Computed values

Q: What does mBEEF give for hexagonal GeCN₂ (space group P6₃/mmc)?
A: The average volume per atom is 13.7 Å³ per atom.

Task: estimate the r²SCAN result for rhombohedral AgCu₂Hf₃S₈ (space group R3̄m).
Answer: density of states within about 0.4 eV of the Fermi energy 0.301 states/eV per atom

Q: What does WC give for orthorhombic ZnMg₂Se₂Te (space group Cmc2₁)?
A: The average electron effective mass is 0.15 m_0.

Q: What does PET-OMat-S (machine-learned potential) give for hexagonal AuScCd (space group P6̄2m)?
A: The ΔHf is -0.57 eV/atom.

Q: What does r2SCAN+rVV10 give for tetragonal AlIrO₄ (space group I4₁md)?
A: The optical reflectance for 589 nm light is 28.69 %, the 589 nm refractive index is 2.252, the absorption index k at 589 nm is 1.434, the 193 nm refractive index is 2.436 and the absorption index k at 193 nm is 0.993.

Q: What does r²SCAN give for trigonal Al₄Ru₂Ni₄Co (space group P3m1) (shear strain of +1.5% between the [112̄0] and [11̄00] directions)?
A: The density of states within about 0.4 eV of the Fermi energy is 0.656 states/eV per atom, the spin polarization near the Fermi level is -28.78 % and the maximum atom-resolved spin moment is 1.164 μ_B.

Q: What does PET-OMat-S (machine-learned potential) give for InGaAs2 (space group P3m1) (on the lattice of InGaSb2) (remark: without LO-TO splitting)?
A: The ω_max(Γ) is 168 cm-1.

Task: estimate the HSE06 result for monoclinic Zn₃Cd₃SSe₅ (space group Cm).
Answer: calculated band gap Eg 1.96 eV

Task: estimate the HSE06 result for orthorhombic ZnPt (space group Pmmn).
Answer: ΔHf -0.55 eV/atom

Task: estimate the HSE06 result for Sr2Zn2As3 (space group C2/m).
Answer: calculated band gap Eg 0.68 eV

Task: estimate the HSE06 result for cubic ZnBaNaSb (space group F4̄3m).
Answer: average volume per atom 31.8 Å³ per atom

Q: What does PBEsol give for orthorhombic CoK₂Te₂ (space group Ibam) (without spin polarization)?
A: The lattice parameter along the a axis is 7.176 Å, the lattice parameter b is 13.72 Å, the cell parameter along the c axis is 6.488 Å, the ρ_calc is 4.079 g/cm3 and the average nearest-neighbor distance ⟨dNN⟩ is 2.868 Å.

Q: What does r²SCAN give for tetragonal PtPd₂W (space group I4/mmm) (biaxially strained by +4.5% in the (001) plane, cell otherwise fixed)?
A: The density of states within about 0.2 eV of the Fermi energy is 0.666 states/eV per atom, the ⟨vF⟩ is 4.208 10⁵ m/s, the strain energy is 101.8 meV atom⁻¹ and the half-trace of the in-plane stress tensor (compression negative) is 21.38 GPa.

Q: What does r²SCAN give for rhombohedral RuNbSr₈O₁₂ (space group R3̄)?
A: The density of states within about 0.4 eV of the Fermi energy is 0.132 states/eV per atom, the spin polarization near the Fermi level is -98.62 % and the maximum atom-resolved spin moment is 0.775 μ_B.

Q: What does PBEsol give for rhombohedral ZnPd₃Mg₄ (space group R3̄m)?
A: The average volume per atom is 15.9 Å³ per atom.

Task: estimate the PBEsol result for monoclinic AlKSe₂ (space group C2/c).
Answer: mean distance between the aluminum site and the 4 closest atoms 2.402 Å